With r²SCAN, we obtain for an O atom (bonded to 3 In and 1 Zn at 2.04 to 2.31 Å) in amorphous oxide with a metal composition of In:Ga:Zn = 5:1:6 (sample 6, generated by quenching, no defect introduced) (remark: such values missed their lab check; a learned potential made the glass) a ¹⁷O NMR quadrupolar coupling parameter C_Q of 2.83 MHz and a quadrupolar asymmetry of 0.20.
Calculations on C_i in NTa (P-62m) (preferred site, C from CH4 with H2 evolution) with PBEsol on rescaled r²SCAN geometries (remark: not checked against measurements; the lowest interstitial has a host atom off its site, which may take a high barrier to reach; in the undisturbed crystal it would dissolve less, bind to vacancies much more strongly and perhaps move faster) yield an energy of solution ΔE_sol (ZPE not included) of 3.35 eV and an energy of dissolution (r2SCAN ZPVE included) of 2.83 eV.
Calculations on a C atom (in C6H16NSi; bonded to 3 H and Si; one of 2 alike) of the adsorbed product of the step O-H* + SiMe3(NEt2) → O-SiMe2(NEt2)* + CH4 on α-cristobalite SiO2 (101) with silanol number αOH = 4.9 nm⁻² (single silanols) (coverage = 0.61/nm2) with r²SCAN ΔSCF on r²SCAN+rVV10 geometries (remark: not checked against measurements; the product may have lower forms) yield a core-level C 1s binding-energy shift (relative to C bonded to 3 H and Si in gaseous SiMe3(NEt2)) of 0.36 eV.
With r²SCAN+rVV10, we obtain for the band of the symmetric Ti-Cl stretch of Cl bonded to Rh and Ti (mixed with the Rh-Cl stretch of Cl bonded to Rh and Ti; one mode per cell) at the reacting site after the step TiCl4 → TiCl3* + Cl* on Rh(111) (clean) (cell area 1.0 nm²) (remark: such values missed their lab check in r2SCAN+rVV10; the product may have lower forms) an ω_harm of 318 cm^-1.
Calculations on a shorted metal-ferroelectric-metal structure of Pca2_1 ZrO2(001) with W(110) as top and bottom electrodes (8 cation planes thick, bcc W strained to fit the film, abrupt single-domain model, polarization counted from cubic fluorite, with 1/2 O added and 1/2 H added for each outermost cation at its top interface, polarized away from the top interface) with TASK on r²SCAN+rVV10 geometries (remark: not checked against measurements) yield an out-of-plane electric field Ez inside the film (negative if antiparallel to P) of 2.6 MV/cm.
With r²SCAN+rVV10//rev-vdW-DF2, we obtain for the elementary step CH3OH* → CH2OH* + H* on the Al/Cu-terminated θ-CuAl2(101) surface (remark: the same calculation in rev-vdW-DF2 missed its lab check) an ETS − EIS, with the adsorbed reactant as initial state of 1.63 eV and an apparent activation energy relative to the gas-phase reactant of 0.79 eV.
With r²SCAN-D4//ωB97X-D3(BJ), we obtain for the reactant complex of the gas-phase reaction MoH2Cp2 + Si(OOH)(OSiH3)3 → MoH(OOSi(OSiH3)3)Cp2 + H2 (singlet; second reactant: a molecular model of a hydroperoxide; surface modeled: silica) (remark: not checked against measurements) a ΔH(298 K) relative to separated reactants of -54.2 kJ/mol.
Calculations on interstitial Au in beta-Si3N4 (P63/m) (charge +1) with HSE06 yield an on-site force constant of Au along the softest direction of 2.2 eV/Å², an on-site IFC of Au (intermediate axis) of 10.0 eV/Å² and an on-site force constant of Au along the stiffest direction of 10.0 eV/Å².
Calculations on an oxygen vacancy near the a-SiO2/β-Ga2O3(-201) interface (1.2 Å into the β-Ga2O3 from interface 2, at a site bonded to 3 Ga + 1 Si) with HSE06 (remark: one site in one model; not converged with the cell's size; this method missed its lab check) yield a charge transition level (CTL) +2/0 with the β-Ga2O3 VBM set to zero of 3.35 eV, a transition level below conduction band of β-Ga2O3 (+2/0) of 0.84 eV, a thermodynamic charge-state transition energy (+2/0) measured from the valence band top of amorphous SiO2 of 3.72 eV and a depth of the (+2/0) defect level below the conduction band edge of amorphous SiO2 of 3.75 eV.
With PBEsol on HSE06 geometries, we obtain for Sc_Al–Be_Al in AlN (charge +1, spin 1, about C1 symmetry, nucleus: N with 3 Al at 1.89 Å, with the most spin) (remark: not a gapped ground state in this method) a ¹⁴N Fermi contact hyperfine constant of 7.70 MHz, a nitrogen-14 anisotropic hyperfine parameter (A∥ − a)/2 of 14.0 MHz, an e²Qq/h (¹⁴N) of 4.56 MHz and an atomic spin population (Voronoi partitioning) of 0.608 electrons.
With r²SCAN, we obtain for an In atom (with a share of the trapped electrons; neighbours O at 2.07, 2.12 and 2.13 Å; nearest metal In at 2.86 Å; 1.89 Å from the defect) at an O vacancy (charge 0; the missing O was bonded to 2 In and 2 Zn; nearest metals In at 1.9 Å, In at 1.9 Å, Zn at 2.2 Å, Zn at 2.3 Å and Ga at 3.4 Å) in a-InGaZnO4 obtained at a quenching rate of 3 K ps⁻¹ (remark: a learned potential made the glass) a change in atomic-sphere s occupancy Δns (same atom, with the defect minus without) of 0.11.
With RPBE on rescaled r²SCAN geometries, we obtain for an added carbon atom in amorphous Ta36Si14N50 (one simulation cell, top saddle of the lowest-energy percolating diffusion path, with Si at 1.84 Å and Ta at 2.03, 2.11, 2.37 Å, ZPE neglected) (remark: not checked against measurements; a most stable site has a host atom moved to another place, and a lower one may have been missed; for H in metallic glasses such barriers are mostly above the measured ones; a learned potential made the glass) a diffusivity activation energy (Ea) of 2.95 eV.
With transition-state theory on PBEsol with r²SCAN+rVV10's prefactor, we obtain for a single Sn adatom at a close-packed step of W(110) (remark: the same calculation in r2SCAN+rVV10 missed its lab check on barriers) a Γ_edge per path for hops along the step foot at 25 °C of 520000 s⁻¹, a Γ_edge per path for hops along the step foot at 100 °C of 1.1e+07 s⁻¹, a Γ_edge per path for hops along the step foot at 250 °C of 3.5e+08 s⁻¹ and a Γ_edge per path for hops along the step foot at 400 °C of 2.4e+09 s⁻¹.
With HSE06, we obtain for F_O–Ba_Hf in monoclinic HfO2 (P21/c) (charge 0, spin 1/2, on the O site with 3 Hf at a mean 2.08 Å, about C1 symmetry, nucleus: Hf with 7 O at 1.98 to 2.36 Å, 2.27 Å from the atom with the most spin) (remark: this charge is never the stable one; the isotropic part lacks core polarization) a ¹⁷⁷Hf Fermi contact hyperfine interaction of -20.8 MHz and a dipolar ¹⁷⁷Hf hyperfine coupling constant T (A∥ = a_iso + 2T) of -0.62 MHz.
Calculations on Mg_Si–F_C in 4H-CSi (4H polytype, charge 0, spin 1/2, on the hexagonal site of C and the quasi-cubic site of Si, about C1 symmetry, nucleus: Si with 3 C at 1.85 to 1.86 Å, with the most spin) with HSE06 (remark: this charge is never the stable one) yield an atomic spin population (Voronoi partitioning) of 0.446 electrons, an atomic s spin population ρs (PAW sphere) of 0.037 electrons, a Np↑ − Np↓ in the atom's PAW sphere of 0.183 electrons and a d-orbital spin population in the atom's PAW sphere of 0.003 electrons.
With r²SCAN, we obtain for P substituting for Si at the (101) twin boundary in C54 TiSi2 (1.24 solute atoms per nm², with a the shortest axis and c the longest) (remark: not checked against measurements; the solute's site lies off the boundary plane) a segregation energy at the most favourable site relative to the corresponding bulk TiSi2 site, negative if bound of 0.10 eV.